DFT results

Task: estimate the rVV10 result for VSTe (space group P6̄m2, No. 187).
Answer: B0 40 GPa

Task: estimate the PET-OMat-S (machine-learned potential) result for Y2HfN3 (space group P-3m1).
Answer: B0 186 GPa

Q: What does DFT (PBEsol) give for LaAgTe (space group P4/nmm)?
A: The B0 is 58 GPa.

Q: What does HISS give for Hf₂MoPd (space group P4/mmm, No. 123)?
A: The B0 is 161 GPa.